Calculated properties

Calculations on a parallel bilayer of GaSe-type InTe in AbbA AbbA stacking (sites lettered from the bottom, anions in capitals) with DFT (LDA) (remark: not checked against measurements) yield an energy relative to AbbA BccB stacking of 103.53 meV per unit cell and an interlayer spacing between the facing atomic planes of 4.061 Å.

With DD-PBE0 on HSE06 geometries, we obtain for a nearest-neighbor H_i–H_i pair in C-type Y2O3 (charge +1, spin 1/2, about C1 symmetry, nucleus: O with 4 Y at 2.21 to 2.33 Å, 2.55 Å from the atom with the most spin) (remark: this charge is never the stable one) an isotropic ¹⁷O hyperfine coupling a of -11.8 MHz, an axial ¹⁷O hyperfine coupling b (A∥ = a + 2b) of -8.60 MHz, a quadrupole coupling eQVzz/h of ¹⁷O of -0.81 MHz and a net spin on the atom (in its Voronoi cell) of 0.048 electrons.

Calculations on an ordered monolayer of the phosphonic acid C4H11O3P (R-PO(OH)2 → RPO3* + H2, R = butyl) on (111) face of bare rhodium (surface density 4.02 molecules per nm², 1 in each cell) with BEEF-vdW on rev-vdW-DF2 geometries (remark: this kind of calculation missed its lab check; such changes were mostly too negative) yield a change in work function on coating of -0.81 eV.

With r2SCAN+rVV10, we obtain for the band of the O-H stretch of OH bonded to two Hf (2 modes per cell) at the reacting site before the step O-H* + RuCp2 → O-Ru(C5H5)* + CpH on hydroxylated (-111)-oriented monoclinic HfO2 surface with 2.3 × 10¹⁴ terminal and 2.3 × 10¹⁴ bridging OH per cm² (1.3 nm² surface cell) a mean length of the stretching bonds of 0.965 Å and a Cartesian force constant between the bond's two atoms (along the bond) of 48.1 eV/Å².

Calculations on the gas-phase ligand exchange Ni(tmeda)Cl2 + Al(CH3)3 → Ni(tmeda)(CH3)Cl + Al(CH3)2Cl (tmeda: tetramethylethylenediamine) with PBE0-D3(BJ)//ωB97X-D3(BJ) (remark: not checked against measurements; a ground state's spin is unsure) yield a reaction enthalpy at 298 K of 27.5 kJ/mol.

Calculations on an ordered monolayer of the thiol C11H25NS (R-SH → RS* + ½ H2, R = 11-aminoundecyl) on bare Ir(111) with BEEF-vdW on rev-vdW-DF2 geometries (remark: this kind of calculation missed its lab check) yield a packing density with the lowest energy per molecule (out of 3.93, 4.49 and 5.24) of 5.24 molecules/nm².

Calculations on restructured low-cristobalite SiO2(101) carrying NH2, after uptake of 4.9 HCl nm⁻² (1.63 nm² supercell) with rev-vdW-DF2//r2SCAN+rVV10 (remark: the surface is metastable, as it has a lower form) yield a shift of the vacuum level from the unmodified surface (against the potential deep in the slab) of 2.23 eV.

Calculations on a nearest-neighbor Ca_Al–Li_Al pair in wurtzite AlN in P63mc, no. 186 (charge -2, spin 1/2, about Cs symmetry, nucleus: Ca with 5 N at 2.16 to 2.78 Å, part of the defect, 2.16 Å from the atom with the most spin) with r2SCAN on HSE06 geometries (remark: the isotropic part lacks core polarization) yield an isotropic ⁴³Ca hyperfine coupling a of -17.8 MHz and an axial ⁴³Ca hyperfine coupling b (A∥ = a + 2b) of -7.29 MHz.

With r2SCAN ΔSCF on r2SCAN+rVV10 geometries, we obtain for an O atom (in C9H17N2O3Zr; bonded to 2 O) of the adsorbed product of the step O-Zr(C5H5)(NMe2)2* + O3 → O-Zr(C5H5)(NMe2)(NMeCH2-OOOH)* (earlier: ZrCp(NMe2)3 binds at O-H and loses NMe2 as HNMe2) on hydroxylated monoclinic ZrO2(-111) surface (4.5 bridging OH/nm²) (adsorbate coverage of 0.75 per nm²) (remark: not checked against measurements; the product may have lower forms) an initial-state part of the O 1s shift (relative to O bonded to 2 O in gaseous O3) of -4.76 eV.

Calculations on hydrogen interstitial (H_i) in amorphous Ga-Zn oxide with Ga:Zn = 1:5 (mean value over the sites) with DFT-HSE06 (remark: a learned potential made the glass; not checked against measurements; some of its traps are shallow in r2SCAN, and may ionise in a larger cell) yield an energy as a hydroxyl beside two trapped electrons less that as a hydride (charge -1) of -0.04 eV.

Calculations on an ordered monolayer of the thiol C18H38S (R-SH → RS* + H*, R = octadecyl, H* on a surface anion) on uncoated beta-Ga2O3(010) (surface density 4.37 molecules per nm², 3 in each cell) with rev-vdW-DF2 yield a number of gauche bonds in the tails of 0 per cell, a mean number of bonds to the surface of 1.33 per molecule and a mean bond length from the molecule's S to the surface's Ga of 2.35 Å.

Calculations on Tc on Zn's site in B4 ZnO (charge +3, spin 1, about C3v symmetry, nucleus: Tc with 5 O at 1.83 to 2.11 Å, part of the defect and with the most spin) with DD-PBE0 on HSE06 geometries (remark: transition-metal guests' couplings missed their lab check; the orbital term is left out, and may be large) yield an isotropic ⁹⁹Tc hyperfine coupling a of -333 MHz and an axial ⁹⁹Tc hyperfine coupling b (A∥ = a + 2b) of 63.4 MHz.

With r2SCAN ΔSCF, we obtain for Al on Ti's site next to Y on Ti's site in anatase TiO2 in I41/amd (charge 0, atom: Al with 6 O at 1.80 to 2.02 Å, part of the defect) (remark: such values missed their lab check, which had only other elements) a core-level Al 2p binding-energy shift (relative to Al on Ti's site at charge -1) of 0.37 eV, an initial-state part of the Al 2p shift (relative to Al on Ti's site at charge -1) of 0.30 eV and a final-state (screening) part of the Al 2p shift (relative to Al on Ti's site at charge -1) of 0.07 eV.

With r2SCAN+rVV10//rev-vdW-DF2, we obtain for the reaction TiCl4* → TiCl3* + Cl* on Si-terminated C54-TiSi2(111) precovered with 5.9 I per nm² (1.36 nm² cell) (remark: the same calculation in rev-vdW-DF2 missed its lab check on clean surfaces' barriers; the layer has a lower arrangement that the search missed; any barrier to entering the layer is left out; only an estimate, as no saddle converged) an energy of the transition state relative to the gas-phase reactant of 0.10 eV.

With r2SCAN with HSE06 band edges, we obtain for Be on Ti's site in tetragonal BaTiO3 in P4mm (with the pure elements as reservoirs) (remark: the perfect host is probably unstable at 0 K; not checked against measurements) a formation energy with Fermi level in mid gap of 5.42 eV and a most stable charge with Fermi level in mid gap of -2 e.

With DFT-HSE06, we obtain for a nearest-neighbor Mg_Si–Ti_Si pair in 4H-SiC (4H polytype, charge 0, spin 1, on the quasi-cubic site of Si and the quasi-cubic site of Si, about C1 symmetry, nucleus: Si with 4 C at 1.86 to 1.88 Å, 1.86 Å from the atom with the most spin) (remark: the ground state is unsure; the isotropic part lacks core polarization) an isotropic ²⁹Si hyperfine coupling a of 13.5 MHz and an axial ²⁹Si hyperfine coupling b (A∥ = a + 2b) of -0.33 MHz.

With DFT-HSE06, we obtain for a nearest-neighbor Ga_Si–Pt_Si pair in diamond cubic Si in Fd-3m, no. 227 (charge 0, spin 1/2, about Cs symmetry, nucleus: Si with 4 Si at 2.35 to 2.36 Å, 5.99 Å from the atom with the most spin, mean of 2 alike) (remark: the isotropic part lacks core polarization) a principal ²⁹Si hyperfine value (smallest in size) of -10.6 MHz, a principal ²⁹Si hyperfine value (middle in size) of -11.0 MHz and a principal ²⁹Si hyperfine value (largest in size) of -18.0 MHz.

With DFT-r2SCAN, we obtain for an Al_Hf center in HfZrO4 in Pc, no. 7 (total magnetization (μB): 2 for q = +1, 1 for q = 0) (remark: the same atoms are lower as another defect; one charge would lose its carrier to a band) a mass-weighted displacement ΔQ between the charge states (+1/0) of 3.26 amu^½ Å and a largest displacement of an atom between the charge states (+1/0) of 0.42 Å.

With r2SCAN+rVV10, we obtain for the reaction Zn-O + H2 → Zn-H + H-O of one molecule with one Zn-O bond in amorphous InGaZnO4 (at one 2.06 Å bond picked as typical, with the attacked Zn bonded to 5 O, and the leaving O to 2 Zn and 2 In at angles of 84°, 115° and 138° to the bond, at the transition state) (remark: a learned potential made the glass; reducing the cations instead may be far more favourable) a Bader charge of the attacked Zn of 1.28 e, a Bader charge of the leaving O of -1.23 e, a Bader charge of the molecule's attacking H of -0.32 e and a Bader charge of the transferred H of 0.33 e.

With LAK on r2SCAN geometries, we obtain for an O atom (of a hydroxyl; neighbours In at 2.21 Å (which has 6 O), In at 2.30 Å (5 O), In at 2.37 Å (6 O); H at 0.970 Å; 0.97 Å from the defect) at interstitial H (charge +1; as a hydroxyl; nearest metals In at 2.6 Å, In at 2.6 Å, In at 2.9 Å, In at 3.4 Å and In at 3.5 Å) in amorphous ternary oxide containing indium and zinc in a mole ratio of 2 to 1 (remark: such values missed their lab check; a learned potential made the glass) a quadrupole coupling C_Q of ¹⁷O of -6.38 MHz and a field-gradient asymmetry η of 0.68.

With DFT-r2SCAN, we obtain for Nb_Hf point defect close to the interface of amorphous HfO2 on amorphous SiO2 (at a depth of 0.2 Å in amorphous HfO2 from interface 2, 7-fold coordinated by O) (remark: one site in one model; a metastable level in HSE06; the glass itself may hold the carrier; not converged with the cell's size; the same calculation in HSE06 missed its lab check) a transition level above valence band of amorphous HfO2 (-1/-2) of 3.79 eV.

Calculations on a surface O atom (bonded to Si, and to Zr of the adsorbate; accepting 2 H bonds from N; level with the adsorbate-free surface's top heavy atom) beside reacted Zr(NMe2)4 (turned into C8H25N4Zr (with H from the slab, on O)) on β-Si3N4 (0001) facet functionalized with OH at 6.0/nm² and NH at 6.0/nm² (adsorbate coverage of 0.67 per nm²) with r2SCAN+rVV10 (remark: the surface is metastable, as it has a lower form; other products may be lower) yield a bond length O-Si of 1.61 Å, a bond length O-Zr (to the adsorbate) of 2.16 Å and a shortest hydrogen-bond length from H to its acceptor (accepted from N) of 1.79 Å.

With r2SCAN on HSE06 geometries, we obtain for a nearest-neighbor Mg_C–S_C pair in C in Fd-3m, no. 227 (charge -1, spin 1/2, about Cs symmetry, nucleus: C with 4 C at 1.54 to 1.55 Å, 3.07 Å from the atom with the most spin) (remark: this charge is never the stable one; probably depends on the cell's size) a net spin on the atom (in its Voronoi cell) of 0.010 electrons.

Calculations on a Hf_Sb center in stibnite (Sb2S3) (Wyckoff position 4c, coordinated by 5 S at an average distance of 2.70 Å) with DFT-HSE06 (remark: spin-orbit coupling matters here, and is left out; less sure for a partly filled d or f shell; this method missed its lab check) yield a transition level above valence band (+1/-1) of 1.46 eV and a transition level below conduction band (+1/-1) of 0.38 eV.

Calculations on HNMe2 adsorbed on bare Re(0001) (coverage 0.95 per nm², intact) with rev-vdW-DF2 yield a shortest bond from adsorbate N to surface Re of 2.31 Å.

Calculations on gaseous Cr(CO)4(NMe3) (name: tetracarbonyl(trimethylamine)chromium) with B2GP-PLYP-D3(BJ)//ωB97X-D3(BJ) (remark: not checked against measurements; spin-contaminated) yield a vertical electron affinity of 0.76 eV, an adiabatic electron affinity of 0.82 eV and an anion vertical detachment energy of 1.22 eV.

Calculations on the elementary step CH3N* → CH2N* + H* at the Si/Ti-terminated (0001) surface of Ti5Si3 with optB88-vdW//rev-vdW-DF2 (remark: the same calculation in rev-vdW-DF2 missed its lab check; the program warned about an electronic state) yield an activation barrier from the adsorbed reactant of 0.85 eV.

Calculations on an In atom (bonded to 6 O; 2.99 Å from the defect) at interstitial H (charge +1; as a hydroxyl; nearest metals Zn at 2.3 Å, In at 2.7 Å, Zn at 2.8 Å, In at 2.9 Å and Zn at 3.0 Å) in amorphous In-Zn oxide (In:Zn = 1:2) with HSE06 on r2SCAN geometries (remark: such values missed their lab check, which had only other elements; a learned potential made the glass; includes a lasting rearrangement of the glass) yield a quadrupole coupling C_Q of ¹¹⁵In of -306 MHz.

Calculations on Mn diffusion along the coincidence interface of Cu(111) with two sheets of 2H-MoS2 (matched at 19:12 surface cells, rotated by 6.6°, MoS2 strained by -0.2% and -0.2%) with rev-vdW-DF2 (remark: the same calculation in r2SCAN missed its lab check; an idealized interface) yield an energy of the substitutional Mn above the most stable state of Mn there of 0.00 eV, an energy of the pair of substitutional Mn and a vacancy on Cu sites above the most stable state of Mn there of 0.43 eV and an energy of the Mn interstitial or interstitialcy above the most stable state of Mn there of 0.95 eV.

With LAK on r2SCAN geometries, we obtain for an O atom (bonded to 1 In and 2 Zn; 2.90 Å from the defect) at an O vacancy with one H 2.4 Å away (charge -1; as H on metal; the missing O was bonded to 1 In and 2 Zn; the metals nearest to the vacant site are Zn at 1.5 Å, Zn at 1.6 Å, In at 2.4 Å, Zn at 2.8 Å and Zn at 2.9 Å) in amorphous multicomponent oxide with In, Ga and Zn cations in a mole ratio of 5:1:6 (remark: such values missed their lab check; a learned potential made the glass; it may ionize in a larger cell; metals trap two of the electrons, and in HSE06 such forms are almost never as stable as charge +1) a quadrupole coupling C_Q of ¹⁷O of 3.70 MHz.

With HSE06 ΔSCF on r2SCAN+rVV10 geometries, we obtain for a C atom (in C5H7O2; bonded to 3 H and C; one of 2 alike) of reacted acetylacetone (enol) (split into C5H7O2 (on Al) and H (on O)) on bare amorphous Al2O3 (coverage 0.90 per nm²) (remark: not checked against measurements; one small patch, and a learned potential made the glass; other products may be lower) a core-level C 1s binding-energy shift (relative to C bonded to 3 H and C in gaseous Hacac, a mean over 2 such atoms) of 0.24 eV.

Calculations on a missing aluminum atom near the interface of Al0.25Ga0.75N coherently grown on GaN(0001) (4.2 Å into the Al0.25Ga0.75N from interface 1, the Ga face, (0001), of GaN against Al0.25Ga0.75N, at a site bonded to 4 N, Fermi level at the VBM of GaN, against fcc Al) with DFT-r2SCAN (remark: one site in one model; a broken-symmetry spin state; not checked against measurements) yield a formation energy (charge +1) of 9.29 eV.